Y2IrPd3Ga4 (P-4m2, #115), silver-on-iridium substitution, substituted fraction x = 1/4 | r²SCAN | near-Fermi-level density of states (DOS, window half-width ≈ 0.4 eV): 0.521 states/eV per atom